Crystal & Case & Method & Remark & Result \\
\hline
gas-phase protolysis Ru(CH3)Cp(CO)2 + CH3OH → Ru(CH3O)Cp(CO)2 + CH4 & - & ωB97X-D3(BJ) & - & TS entropy at 298 K and 1 bar relative to separated reactants (singlet pathway, step 2 of 2) -130.6 J/(mol K); vibrational zero-point term in H(TS) − H(separated reactants) for elementary step 2 of 2 along the singlet route 0.0 kJ mol⁻¹ \\
exchange reaction ZrCl$_{4}$(g) + BBr$_{3}$(g) → ZrBrCl$_{3}$(g) + BBr$_{2}$Cl(g) & - & ωB97X-D3(BJ) & - & TS entropy at 298 K and 1 bar relative to separated reactants (singlet pathway, step 2 of 2) -174.5 J/(mol K); vibrational zero-point term in H(TS) − H(separated reactants) for elementary step 2 of 2 along the singlet route 2.1 kJ mol⁻¹ \\
gas-phase oxygen transfer Rh(MeCp) + N2O → RhO(MeCp) + N2 & - & ωB97X-D3(BJ) & spin-contaminated & ΔS‡ (298 K, 1 bar, singlet path, relative to separated reactants) -163.0 J/(mol K); ZPE contribution to the activation enthalpy ΔH‡ relative to separated reactants, singlet path 0.1 kJ mol⁻¹ \\
gas-phase reaction of Pt(acac)2 with SiH$_{2}$Cl$_{2}$ to form Pt(SiHCl$_{2}$)(acac) and acetylacetone (Hacac) & Hacac: acetylacetone (enol), acac: acetylacetonate & ωB97X-D3(BJ) & - & TS entropy at 298 K and 1 bar relative to separated reactants (singlet pathway, step 2 of 2) -155.7 J/(mol K); vibrational zero-point term in H(TS) − H(separated reactants) for elementary step 2 of 2 along the singlet route -1.8 kJ mol⁻¹ \\
gas-phase reaction Pt(CH$_{3}$)$_{2}$(COD) + SiH$_{2}$Cl$_{2}$ → PtH(CH$_{3}$)(COD) + SiHCl$_{2}$CH$_{3}$ & cod: 1,5-cyclooctadiene & ωB97X-D3(BJ) & - & TS entropy at 298 K and 1 bar relative to separated reactants (singlet pathway, step 2 of 2) -180.7 J/(mol K); vibrational zero-point term in H(TS) − H(separated reactants) for elementary step 2 of 2 along the singlet route 4.8 kJ mol⁻¹ \\
homogeneous gas-phase reaction of the Ta(N(CH$_{3}$)$_{2}$)5 precursor with SiH$_{2}$Cl$_{2}$ (silylated product Ta(N(CH$_{3}$)$_{2}$)4(SiHCl$_{2}$), byproduct HN(CH$_{3}$)$_{2}$) & - & ωB97X-D3(BJ) & - & TS entropy at 298 K and 1 bar relative to separated reactants (singlet pathway, step 1 of 2) -164.0 J/(mol K); vibrational zero-point term in H(TS) − H(separated reactants) for elementary step 1 of 2 along the singlet route -2.3 kJ mol⁻¹ \\
the gas-phase ligand exchange WH2F4 + AlH3 → WH3F3 + AlH2F & - & ωB97X-D3(BJ) & - & ΔS‡ (298 K, 1 bar, singlet path, relative to separated reactants) -158.5 J/(mol K); ZPE contribution to the activation enthalpy ΔH‡ relative to separated reactants, singlet path 12.9 kJ mol⁻¹ \\
exchange reaction MoO$_{2}$I$_{2}$(g) + TiCl$_{4}$(g) → MoO$_{2}$ClI(g) + TiCl$_{3}$I(g) & - & ωB97X-D3(BJ) & - & TS entropy at 298 K and 1 bar relative to separated reactants (singlet pathway, step 1 of 2) -175.4 J/(mol K); vibrational zero-point term in H(TS) − H(separated reactants) for elementary step 1 of 2 along the singlet route 1.8 kJ mol⁻¹ \\